MnSr2Si2O7 (P-421m, #113), neutral O vacancy (site 1 of 3), 48-atom cell, chemical potentials of the pure elements by r²SCAN → defect formation energy 5.72 eV
Mo2W5Ta (Pbam, #55), neutral W vacancy (site 3 of 3), 32-atom cell, chemical potentials of the pure elements by TM (remark: doubtful: it includes the strain energy of another functional's geometry) → defect formation energy 4.15 eV
CuScSrTe3 (Cmcm, #63), neutral Cu antisite on the Te site (3-fold site), 36-atom cell, chemical potentials of the pure elements by LDA (remark: doubtful: it includes the strain energy of another functional's geometry) → defect formation energy 3.33 eV
Hf4GeC2S (P-6m2), neutral Hf interstitial, 32-atom cell, from the pure elements by r2SCAN+D3(BJ)-ATM (remark: doubtful) → defect formation energy 2.51 eV
Pb6SSe2Te3 (P3m1), neutral Pb vacancy (site 4 of 6), 36-atom cell, from the pure elements by r²SCAN → defect formation energy 2.23 eV
ordered In1.5Ga1.5NAs2 (Cm, #8), neutral As vacancy (site 1 of 3), 36-atom cell, chemical potentials of the pure elements by r²SCAN → defect formation energy 2.42 eV
Sn2AgScSe4 (P2/m, #10), neutral Sn antisite on the Sc site, 32-atom cell, chemical potentials of the pure elements by LDA (remark: doubtful: it includes the strain energy of another functional's geometry) → defect formation energy 2.53 eV
SrCuGaSi2 (I-4m2), neutral Ga vacancy, 25-atom cell, from the pure elements by r2SCAN-L (remark: doubtful: it includes the strain energy of another functional's geometry) → defect formation energy 0.39 eV
Ti4SnSiN2 (P-6m2), neutral Sn-on-Ti antisite (site 2 of 2), 32-atom cell, from the pure elements by HSE06 (remark: doubtful: it includes the strain energy of another functional's geometry) → defect formation energy 5.64 eV
YScIn2N4 (P2/m), neutral N vacancy (next to 3 In, 2 Sc and 1 Y), 32-atom cell, from the pure elements by LDA (remark: doubtful: it includes the strain energy of another functional's geometry) → defect formation energy 3.34 eV
NbSi4C5 (P3m1, #156), neutral C vacancy (site 5 of 5), 70-atom cell, chemical potentials of the pure elements by HSE06 (remark: doubtful: it includes the strain energy of another functional's geometry) → defect formation energy 4.17 eV
Zn2NbTi (P4/mmm, #123), neutral interstitial C, 32-atom cell, chemical potentials of the pure elements by PBEsol → defect formation energy -0.11 eV
Nb4AsP3 (Pmm2), neutral As vacancy (site 1 of 2), 32-atom cell, from the pure elements by AM05 (remark: doubtful: it includes the strain energy of another functional's geometry) → defect formation energy 4.05 eV
Sb2SSeI2 (Pm), neutral S-on-I antisite (3-fold site), 24-atom cell, from the pure elements by HSE06+D3(BJ) (remark: doubtful: it includes the strain energy of another functional's geometry) → defect formation energy 1.61 eV
SnGa3Ir4Ca2 (P-4m2, #115), neutral Sn antisite on the Ir site (site 2 of 3), 30-atom cell, chemical potentials of the pure elements by r²SCAN → defect formation energy 1.31 eV
Hf2Mn3Ga (R-3m), neutral Mn-on-Ga antisite, 24-atom cell, from the pure elements by PET-OMat-S (machine-learned potential) → defect formation energy 0.24 eV